DFT results

Task: estimate the r2SCAN+rVV10 with HSE06 band edges result for cubic Pd(100) deposited on cubic SrS(100) (remark: this method failed a lab check: a barrier's change between two metals on one substrate).
Answer: n-type Schottky barrier 1.19 eV and p-type Schottky barrier 2.23 eV

Task: estimate the r2SCAN+rVV10 with HSE06 band edges result for tetragonal MoSi2(001) deposited on rhombohedral InF3(10-11) (remark: this method failed a lab check: a barrier's change between two metals on one substrate).
Answer: n-type Schottky barrier 0.584 eV and p-type Schottky barrier 5.85 eV

Q: What does r2SCAN+rVV10 with HSE06 band edges give for hexagonal MoP(0001) deposited on rhombohedral LaAlO3(10-11), fit 4 (remark: this method failed a lab check: a barrier's change between two metals on one substrate)?
A: The n-type Schottky barrier is 1.38 eV and the p-type Schottky barrier is 3.86 eV.

Q: What does r2SCAN+rVV10 with HSE06 band edges give for Fm-3m ScS(100) on Pnma CaMnO3(010) (remark: this method failed a lab check: a barrier's change between two metals on one substrate)?
A: The n-type Schottky barrier is -0.393 eV and the p-type Schottky barrier is 2.30 eV.